Calculated properties

compound; case; theory; remark; harmonic O-H stretch wavenumber [cm-1]; O-H bond length [Å]; Bader charge of H [e]
interstitial H in amorphous InGaZnO4; charge -1, as a hydroxyl whose O is bonded to Ga at 1.98 Å, In at 2.14 Å, with the next O 1.82 Å from H; r2SCAN meta-GGA; "a learned potential made the glass; this method's wavenumbers just missed their lab check"; 3274; 0.988; 0.62
H interstitial defect in amorphous In₂O₃; charge +1, as a hydroxyl whose O is bonded to In at 2.23 Å, In at 2.28 Å, In at 2.38 Å, In at 2.58 Å, with the next O 1.93 Å from H; r2SCAN meta-GGA; "a learned potential made the glass; this method's wavenumbers just missed their lab check"; 3624; 0.970; 0.59
hydrogen interstitial defect in a-In-Zn-O, In/Zn = 1/1; charge state +1, hydroxyl group, O–In bonds 2.09 and 2.24 Å, O–Zn bond 2.21 Å, nearest H···O contact 1.72 Å; r2SCAN meta-GGA; "a learned potential made the glass; this method's wavenumbers just missed their lab check"; 2962; 1.005; 0.62
hydrogen interstitial defect in a-Ga-Zn-O, Ga/Zn = 5/1; q = -1, H attached to an O that binds Ga at 1.92 Å and 2.17 Å, with the second-nearest O 1.9 Å from H; r2SCAN meta-GGA; "a learned potential made the glass; this method's wavenumbers just missed their lab check"; 3633; 0.970; 0.59
amorphous indium gallium zinc oxide (In:Ga:Zn = 10:1:1 in atomic ratio) with interstitial hydrogen; q = -1, H attached to an O that binds In at 2.23 Å, 2.26 Å and 2.48 Å, with the second-nearest O 1.91 Å from H; r2SCAN meta-GGA; "a learned potential made the glass; this method's wavenumbers just missed their lab check"; 3526; 0.977; 0.59
amorphous indium gallium zinc oxide (In:Ga:Zn = 2:1:3 in atomic ratio) with interstitial hydrogen; charge state +1, hydroxyl group, O–Zn bonds 1.98 and 2.18 Å, O–In bond 2.17 Å, nearest H···O contact 1.49 Å; r2SCAN meta-GGA; "a learned potential made the glass; this method's wavenumbers just missed their lab check"; 2751; 1.013; 0.62
hydrogen interstitial defect in a-Ga-Zn-O, Ga/Zn = 1/1; charge -1, hydroxyl configuration, O coordinated to Ga at 1.88 Å and Zn at 1.99 Å, second-nearest O to H at 1.78 Å; r2SCAN meta-GGA; "a learned potential made the glass; this method's wavenumbers just missed their lab check"; 3300; 0.985; 0.61
interstitial H in amorphous In-Ga-Zn oxide (In:Ga:Zn = 3:2:1); charge -1, as a hydroxyl whose O is bonded to In at 2.10 Å, Zn at 2.17 Å, In at 2.41 Å, with the next O 1.93 Å from H; r2SCAN meta-GGA; "a learned potential made the glass; this method's wavenumbers just missed their lab check"; 3491; 0.979; 0.60
amorphous indium gallium zinc oxide (In:Ga:Zn = 3:1:2 in atomic ratio) with interstitial hydrogen; charge -1, hydroxyl configuration, O coordinated to Zn at 2.02 Å and In at 2.24 Å, second-nearest O to H at 1.86 Å; r2SCAN meta-GGA; "a learned potential made the glass; this method's wavenumbers just missed their lab check"; 3349; 0.985; 0.57
interstitial H in amorphous In-Ga-Zn oxide (In:Ga:Zn = 1:2:1); charge +1, as a hydroxyl whose O is bonded to Zn at 2.02 Å, Zn at 2.19 Å, In at 2.21 Å, with the next O 1.95 Å from H; r2SCAN meta-GGA; "a learned potential made the glass; this method's wavenumbers just missed their lab check"; 3482; 0.978; 0.60
amorphous indium gallium zinc oxide (In:Ga:Zn = 1:1:2 in atomic ratio) with interstitial hydrogen; q = -1, O–H group with O–Zn = 1.97, 2.05 Å, O–In = 2.31 Å, H···O = 2.01 Å to the next O; r2SCAN meta-GGA; "a learned potential made the glass; this method's wavenumbers just missed their lab check"; 3354; 0.986; 0.59
hydrogen interstitial defect in a-In-Zn-O, In/Zn = 2/1; q = +1, H attached to an O that binds In at 2.25 Å, 2.29 Å and 2.30 Å, with the second-nearest O 1.97 Å from H; r2SCAN meta-GGA; "a learned potential made the glass; this method's wavenumbers just missed their lab check"; 3400; 0.983; 0.58
interstitial H in amorphous Ga-Zn oxide (Ga:Zn = 2:1); charge +1, as a hydroxyl whose O is bonded to Ga at 1.92 Å, Zn at 2.01 Å, Zn at 2.18 Å, with the next O 1.81 Å from H; r2SCAN meta-GGA; "a learned potential made the glass; this method's wavenumbers just missed their lab check"; 3353; 0.985; 0.63
amorphous indium gallium zinc oxide (In:Ga:Zn = 2:1:1 in atomic ratio) with interstitial hydrogen; charge -1, hydroxyl configuration, O coordinated to Ga at 1.94 Å and In at 2.20 Å, second-nearest O to H at 1.67 Å; r2SCAN meta-GGA; "a learned potential made the glass; this method's wavenumbers just missed their lab check"; 3253; 0.985; 0.61
amorphous indium gallium zinc oxide (In:Ga:Zn = 4:2:3 in atomic ratio) with interstitial hydrogen; charge +1, H bonded to an O whose neighbours are Zn at 2.10 Å, In at 2.16 Å, In at 2.25 Å, next O at 1.73 Å from the H; r2SCAN meta-GGA; "a learned potential made the glass; this method's wavenumbers just missed their lab check"; 3206; 0.989; 0.61
hydrogen interstitial defect in a-In-Zn-O, In/Zn = 1/5; charge state -1, hydroxyl group, O–Zn bonds 2.04 and 2.14 Å, O–In bond 2.14 Å, nearest H···O contact 1.58 Å; r2SCAN meta-GGA; "a learned potential made the glass; this method's wavenumbers just missed their lab check"; 2686; 1.017; 0.61
hydrogen interstitial defect in a-In-Ga-O, In/Ga = 3/1; q = -1, H attached to an O that binds In at 2.21 Å and 2.22 Å, with the second-nearest O 1.79 Å from H; r2SCAN meta-GGA; "a learned potential made the glass; this method's wavenumbers just missed their lab check"; 3326; 0.987; 0.61
amorphous indium gallium zinc oxide (In:Ga:Zn = 1:1:4 in atomic ratio) with interstitial hydrogen; charge -1, H bonded to an O whose neighbours are Ga at 1.87 Å, Zn at 2.10 Å, Zn at 2.25 Å, next O at 1.82 Å from the H; r2SCAN meta-GGA; "a learned potential made the glass; this method's wavenumbers just missed their lab check"; 3301; 0.986; 0.62
interstitial H in amorphous In-Ga-Sn-Zn oxide (In:Ga:Sn:Zn = 2:1:1:2); charge +1, hydroxyl configuration, O coordinated to Ga at 1.94 Å and In at 2.16 Å, second-nearest O to H at 1.83 Å; r2SCAN meta-GGA; "a learned potential made the glass; this method's wavenumbers just missed their lab check"; 3522; 0.974; 0.60
amorphous indium gallium zinc oxide (In:Ga:Zn = 2:1:2 in atomic ratio) with interstitial hydrogen; charge -1, H bonded to an O whose neighbours are Ga at 1.99 Å, In at 2.25 Å, In at 2.30 Å, next O at 1.49 Å from the H; r2SCAN meta-GGA; "a learned potential made the glass; this method's wavenumbers just missed their lab check"; 2536; 1.025; 0.64
H interstitial defect in amorphous Ga₂O₃; q = -1, H attached to an O that binds Ga at 1.99 Å, 2.04 Å and 2.04 Å, with the second-nearest O 1.47 Å from H; r2SCAN meta-GGA; "a learned potential made the glass; this method's wavenumbers just missed their lab check"; 2757; 1.011; 0.64
hydrogen interstitial defect in a-In-Si-O, In/Si = 5/1; q = -1, H attached to an O that binds In at 2.21 Å, 2.32 Å and 2.36 Å, with the second-nearest O 2.25 Å from H; r2SCAN meta-GGA; "a learned potential made the glass; this method's wavenumbers just missed their lab check"; 3696; 0.968; 0.55
hydrogen interstitial defect in a-Ga-Zn-O, Ga/Zn = 1/5; q = -1, H attached to an O that binds Zn at 2.01 Å, 2.04 Å and 2.11 Å, with the second-nearest O 1.59 Å from H; r2SCAN meta-GGA; "a learned potential made the glass; this method's wavenumbers just missed their lab check"; 3109; 0.992; 0.62
amorphous indium gallium zinc oxide (In:Ga:Zn = 4:1:1 in atomic ratio) with interstitial hydrogen; q = +1, H attached to an O that binds In at 2.11 Å and 2.15 Å, with the second-nearest O 1.75 Å from H; r2SCAN meta-GGA; "a learned potential made the glass; this method's wavenumbers just missed their lab check"; 3212; 0.990; 0.62
amorphous indium tin zinc oxide (In:Sn:Zn = 1:1:1 in atomic ratio) with interstitial hydrogen; total charge +1, hydroxyl with metal–O distances 2.20 Å (Sn), 2.21 Å (Zn), 2.29 Å (In), H lying 1.81 Å from the nearest other O; r2SCAN meta-GGA; "a learned potential made the glass; this method's wavenumbers just missed their lab check"; 3321; 0.986; 0.60
amorphous indium gallium zinc oxide (In:Ga:Zn = 3:1:1 in atomic ratio) with interstitial hydrogen; charge +1, H bonded to an O whose neighbours are Ga at 2.04 Å, In at 2.28 Å, In at 2.34 Å, next O at 2.14 Å from the H; r2SCAN meta-GGA; "a learned potential made the glass; this method's wavenumbers just missed their lab check"; 3488; 0.979; 0.60
hydrogen interstitial defect in a-In-W-O, In/W = 5/1; q = +1, H attached to an O that binds In at 2.16 Å and 2.17 Å, with the second-nearest O 2.25 Å from H; r2SCAN meta-GGA; "a learned potential made the glass; this method's wavenumbers just missed their lab check"; 3696; 0.969; 0.58
amorphous indium gallium zinc oxide (In:Ga:Zn = 1:3:2 in atomic ratio) with interstitial hydrogen; charge -1, hydroxyl configuration, O coordinated to Zn at 2.01 Å and Ga at 2.03 Å, second-nearest O to H at 1.89 Å; r2SCAN meta-GGA; "a learned potential made the glass; this method's wavenumbers just missed their lab check"; 3369; 0.984; 0.61
amorphous indium gallium zinc oxide (In:Ga:Zn = 5:1:6 in atomic ratio) with interstitial hydrogen; charge +1, H bonded to an O whose neighbours are Zn at 2.09 Å, In at 2.32 Å, In at 2.39 Å, next O at 2.79 Å from the H; r2SCAN meta-GGA; "a learned potential made the glass; this method's wavenumbers just missed their lab check"; 3718; 0.968; 0.55
amorphous indium gallium zinc oxide (In:Ga:Zn = 1:4:1 in atomic ratio) with interstitial hydrogen; total charge +1, hydroxyl with metal–O distances 1.91 Å (Ga), 2.19 Å (Zn), 2.37 Å (In), H lying 1.72 Å from the nearest other O; r2SCAN meta-GGA; "a learned potential made the glass; this method's wavenumbers just missed their lab check"; 3210; 0.989; 0.60